First-principles data

[LDA] trigonal ZrMoCN (P3m1, trigonal): density of states within about 0.2 eV of the Fermi level = 0.377 states/eV per atom, mean Fermi velocity = 3.766 10⁵ m/s
[PBE] ε-Ag3Sn: density of states within about 0.2 eV of the Fermi level = 0.290 states/eV per atom
[PBEsol] Cr3Si-type Nb3Sb, +2% biaxial strain parallel to (111), zero out-of-plane strain: density of states within about 0.2 eV of the Fermi level = 0.614 states/eV per atom, energy relative to the unstrained cell = 17.95 meV/atom, mean in-plane stress, positive in tension = 7.619 GPa
[PBEsol] NbMoS3Se, ultrathin sheet, +1.5% uniaxial strain along the shortest lattice vector, other dimensions fixed: density of states within about 0.2 eV of the Fermi level = 0.452 states/eV per atom
[PBE] tetragonal SrCaCu2O4 (I4/mmm, tetragonal), under biaxial strain of -0.5% in the (001) plane: density of states within about 0.2 eV of the Fermi level = 0.187 states/eV per atom, energy relative to the unstrained cell = 1.064 meV/atom
[PBEsol] monoclinic V2SeS (C2/m, monoclinic): density of states within about 0.2 eV of the Fermi level = 0.993 states/eV per atom
[r²SCAN] tetragonal titanium digermanide (I4/mmm, tetragonal): density of states within about 0.2 eV of the Fermi level = 0.836 states/eV per atom, mean Fermi velocity = 4.645 10⁵ m/s, energy relative to the Fddd structure = 188.5 meV/atom
[PBEsol] Cs2WF4Cl2 (P4/mmm): density of states within about 0.2 eV of the Fermi level = 0.924 states/eV per atom
[PBE] orthorhombic Pb3Si5 (Amm2, orthorhombic): density of states within about 0.2 eV of the Fermi level = 0.264 states/eV per atom
[r²SCAN] cubic manganese mononitride (Fm-3m, cubic) (remark: not the ground state): density of states within about 0.2 eV of the Fermi level = 0.456 states/eV per atom, mean Fermi velocity = 6.505 10⁵ m/s, spin polarisation near the Fermi level = 15.79 %, largest spin moment on one atom = 3.248 μB [observed: MnN (θ, tetragonally distorted rocksalt, I4/mmm): ordered moment = 3.3 μB (for Mn, 298 K, neutron powder diffraction)]
[LDA] rhombohedral Sn2PbSi (R3m, rhombohedral), keeping the Sn2GeSi lattice (remark: doubtful): density of states within about 0.2 eV of the Fermi level = 0.094 states/eV per atom
[r²SCAN+SOC] rock-salt YSe (Fm-3m), +1.2% biaxial strain in the (001) plane: density of states within about 0.2 eV of the Fermi level = 0.503 states/eV per atom, mean Fermi velocity = 8.311 10⁵ m/s, energy relative to the unstrained cell = 4.338 meV/atom, mean in-plane stress, positive in tension = 2.445 GPa
[RPBE] Ta3CN2 (Amm2), -3.6% biaxial strain in the (001) plane, other dimensions held: density of states within about 0.2 eV of the Fermi level = 0.203 states/eV per atom
[PBEsol] rhombohedral TiCrC (R3m, rhombohedral): density of states within about 0.2 eV of the Fermi level = 0.832 states/eV per atom, mean Fermi velocity = 2.383 10⁵ m/s, Drude plasma energy (mean over directions) = 3.506 eV, Drude plasma energy (in the basal plane) = 3.492 eV, Drude plasma energy (along c) = 3.534 eV, resistivity times mean free path, ρλ (mean over directions) = 11.16 10⁻¹⁶ Ω m²
[PBE] InAlNSb (P3m1): density of states within about 0.2 eV of the Fermi level = 0.222 states/eV per atom
[PBE] tetragonal HfSnSe4 (P-4m2, tetragonal), under 0.5 GPa pressure: density of states within about 0.2 eV of the Fermi level = 0.212 states/eV per atom
[PBEsol] B20 manganese monosilicide, under biaxial strain of +1% in the (001) plane: density of states within about 0.2 eV of the Fermi level = 0.668 states/eV per atom, spin polarisation near the Fermi level = -47.92 %, largest spin moment on one atom = 1.032 μB [observed: unstrained MnSi (cubic B20, P213): ordered moment = 0.4 μB (for Mn, helimagnetic ordered state)]
[PBE+D3] monoclinic InGa3P2Sb2 (Pm, monoclinic): density of states within about 0.2 eV of the Fermi level = 0.044 states/eV per atom
[PBEsol] monoclinic Ti2NbVN4 (C2/m, monoclinic): density of states within about 0.2 eV of the Fermi level = 0.474 states/eV per atom
[vdW-DF-cx] fluorite-type cobalt disilicide (Fm-3m, cubic): density of states within about 0.2 eV of the Fermi level = 0.347 states/eV per atom, mean Fermi velocity = 7.475 10⁵ m/s, shear modulus (Hill average) = 70.46 GPa, Young's modulus (Hill average) = 187.8 GPa, elastic constant C11 = 255.3 GPa, elastic constant C12 = 153.7 GPa [observed: Young's modulus = 160 GPa, C11 = 225 GPa (single crystal, 298 K, ultrasonic), C12 = 138 GPa (single crystal, 298 K, ultrasonic)]
[LDA] TaNbP2 (P3m1) (remark: doubtful): density of states within about 0.2 eV of the Fermi level = 0.408 states/eV per atom
[LDA] orthorhombic TiIrO4 (Cmmm, orthorhombic), -2% strain applied along the [001] axis: density of states within about 0.2 eV of the Fermi level = 0.367 states/eV per atom
[optB88-vdW] LuAuGe (P63mc), +1% uniaxial strain along [0001], other dimensions held (remark: doubtful): density of states within about 0.2 eV of the Fermi level = 0.152 states/eV per atom
[PBE] δ2-molybdenum mononitride, -1% strain applied along the [1-100] axis (remark: doubtful: the k-mesh, or the interpolation on it, may be too coarse): density of states within about 0.2 eV of the Fermi level = 0.476 states/eV per atom, mean Fermi velocity = 6.845 10⁵ m/s